Computed values

Y3AuAl3Ge2 (10-10) surface in P-62m, hexagonal, 18.1 Å film
functional: r2SCAN+SOC
remark: doubtful: it includes the strain energy of another functional's geometry
E_surf: 1.01 J m⁻²

Co5Ni2, (001) film, about 11 Å thick ({210} on the underlying cubic axes)
functional: AM05
work function: 3.91 eV

Ti2MoCo2IrSi3 in Pm, monoclinic
functional: PET-OMat-S (machine-learned potential)
bulk modulus B0: 205 GPa

CdHg4S2Se3 (100) surface in Imm2, orthorhombic, 4.3 Å film
functional: HSE06
electron affinity χ: 3.97 eV

MgInBi (110) surface in F-43m, cubic, 9.9 Å film
functional: HSEsol
calculated VBM–CBM gap: 0.00 eV

diniobium trioxide (0001) surface in R-3, rhombohedral, 9.6 Å film
functional: r2SCAN
electron affinity χ: 4.44 eV

MgCd5S2Te4 in P3m1, trigonal, point defect Sb_Te (site 3 of 4), 1 in 12
functional: r2SCAN+D3(BJ)-ATM
remark: doubtful: the moment doesn't fit the electron count, so bands are partly filled on this k-mesh
net spin magnetic moment per cell: 0.543 μB
highest spin magnetic moment among all atomic sites: 0.141 μB

ScNi3Ga2 in P63/mmc, hexagonal
functional: PBEsol
heat of formation: -0.59 eV/atom

La2CuO4 in Cmce
functional: SG4
density of states within about 0.4 eV of the Fermi energy: 0.154 states/eV per atom

FePt2Ni, (100)-cut slab, about 9 Å thick
functional: PBEsol
calculated VBM–CBM gap: 0.00 eV

Zr3InC in C2/m, monoclinic, point defect Va_Zr (q = 0) (14-fold site), 30-atom cell
functional: WC
density of states within about 0.4 eV of the Fermi energy: 0.639 states/eV per atom

YO2 (010) surface in C2/m, monoclinic, 9.3 Å film
functional: PBEsol
E_surf: 1.41 J m⁻²